Simulation summary

formula & case & theory & remark & EDW (shear wall, FK model) [eV/nm] & energy per unit length of a tensile strain soliton (FK model) [eV/nm] & tensile DW width (FK model) [nm] \\
\hline
bilayer of BiTeCl (Te-Bi-Cl from the bottom) on BiTeCl (Cl-Bi-Te from the bottom) sliding from AcB CaB to AcB AbC stacking & sites lettered from the bottom, anions in capitals & DFT-LDA & not checked against measurements & 0.626 & 1.028 & 3.85 \\
a bilayer of PtSSe (S-Pt-Se from the bottom) on PtSSe (Se-Pt-S from the bottom) sliding from AcB CaB to AcB AbC stacking & sites lettered from the bottom, anions in capitals & rev-vdW-DF2 & not checked against measurements; sensitive to the choice of valence shells & 0.935 & 1.549 & 4.53 \\
MoSSe bilayer sliding from AbA BcB to AbA CaC stacking, lower layer Se-Mo-S and upper layer S-Mo-Se from the bottom & under a vertical pressure of 1 GPa, sites lettered from the bottom, anions in capitals & DFT-LDA & not checked against measurements & 1.280 & 2.046 & 4.66 \\
parallel MoSi2N4 bilayer sliding from AbBcBbA BcCaCcB to AbBcBbA CaAbAaC stacking & at -2% biaxial strain, sites lettered from the bottom, anions in capitals & r2SCAN+rVV10 & not checked against measurements & 1.576 & 2.696 & 13.24 \\
bilayer of ZrSSe (S-Zr-Se from the bottom) on ZrSSe (Se-Zr-S from the bottom) sliding from AcB CaB to AcB AbC stacking & sites lettered from the bottom, anions in capitals & DFT-LDA & not checked against measurements & 0.568 & 0.899 & 7.73 \\
a parallel bilayer of WSi2N4 sliding from AbBcBbA BcCaCcB to AbBcBbA CaAbAaC stacking & under a vertical pressure of 2 GPa, sites lettered from the bottom, anions in capitals & DFT-LDA & not checked against measurements & 1.990 & 3.345 & 9.91 \\
a parallel bilayer of GaS sliding from AbbA BccB to AbbA CaaC stacking & at -4% biaxial strain, sites lettered from the bottom, anions in capitals & rev-vdW-DF2 & not checked against measurements & 0.670 & 1.124 & 8.15 \\